Computed values

Task: estimate the r²SCAN result for Ag5 Al1 Zn2 (Pbam).
Answer: permittivity at 633 nm (ε1) -14 and permittivity at 633 nm (ε2) 14